Simulation summary

rhombohedral TaAgO₃(011̄8) surface (R3c), outermost layer O, subsurface AgTaO
functional: r2SCAN
mean surface energy: 1.01 J/m²
mean tensile surface stress averaged over directions: 1.2 N/m

VSe(112̄0) surface (P6₃/mmc), outermost layer Se, subsurface V, from the bulk band edges
functional: r2SCAN
electron affinity: 3.62 eV

ordered Ga₀.₂₅Al₀.₇₅N (P4̄3m), Si_Ga defect, defect formation energy minimized over growth conditions
functional: r2SCAN with HSE06 band edges
formation energy with Fermi level at valence band top (charge +1): -2.79 eV
formation energy with Fermi level at valence band top (charge 0): 1.74 eV

In₃BiS₄ (Cc), Ni_Bi defect
functional: r2SCAN+rVV10 with HSE06 band edges
transition level above valence band (+3/+2): 0.16 eV
transition level below conduction band (+3/+2): 1.05 eV
transition level above valence band (+2/+1): 0.35 eV
transition level below conduction band (+2/+1): 0.85 eV
transition level above valence band (+1/0): 1.19 eV
transition level below conduction band (+1/0): 0.01 eV

VMg₂BiO₆(301) surface (Pnma), outermost layer half a plane of O, subsurface half a plane of O and Mg, from the bulk band edges
functional: HSE06
ionization potential: 7.25 eV

BiLaBa₂O₆ (C2/m)
functional: r2SCAN with HSE06 band edges
remark: only lower bounds
p type limit above valence band: 1.18 eV
n type limit below conduction band: 0.21 eV

CrTlTe₂(101̄0) surface (P3̄m1), outermost layer Te, subsurface TlCr
functional: r2SCAN+rVV10
outer atoms move out from slab middle (Te): 0.04 Å

AlTiCu₂(111) surface (Fm3̄m), outermost layer half a plane of Cu, subsurface Ti
functional: r2SCAN
work function: 4.06 eV

La3Se4 (I-43d), (110) surface, ending in half a plane of Se over La
functional: r2SCAN+rVV10
work function: 3.30 eV

ScSiSe3 (R-3), Se vacancy
functional: DD-RSH-CAM
remark: further charges may be stable
transition level above valence band (+2/0): 1.20 eV
transition level below conduction band (+2/0): 1.17 eV

ordered CaZr₀.₅Ti₀.₅N₂(311̄) surface (P2/m), outermost layer Ca₂ZrTiN₄, subsurface Ca₂ZrTiN₄, from the bulk band edges
functional: r2SCAN
ionization potential: 2.89 eV

wurtzite AlSb, Te_Sb defect
functional: HSE06
remark: further charges may be stable
transition level above valence band (+1/-1): 1.58 eV
transition level below conduction band (+1/-1): 0.06 eV

ordered Zr₀.₅Ti₀.₅S₂ (C2/m), V_S defect, on the 4i (0.12, 0, 0.77) site
functional: r2SCAN+rVV10 with HSE06 band edges
remark: further charges may be stable
emission width at 300 K (hole capture at charge +1): 0.29 eV

CaAl2Si2-type Cd₂BaAs₂(101̄1) surface (P3̄m1), outermost layer Cd, subsurface As
functional: r2SCAN+rVV10
theoretical gap at face: 0.74 eV

β-Si₃N₄, Oᵢ–C_Si pair
functional: HSE06
remark: C_Si–O_i(+2) can rearrange into a lower defect; C_Si–O_i(0) can rearrange into a lower defect; C_Si–O_i can rearrange into a lower defect; the host may rearrange around C_Si–O_i(+2)
transition level above valence band (+2/0): 0.08 eV
transition level below conduction band (+2/0): 5.69 eV

CoSm₂BaO₅(013) surface (Immm), outermost layer CoO, subsurface O, from the bulk band edges
functional: r2SCAN+U
remark: 4f levels left out
ionization potential: 4.34 eV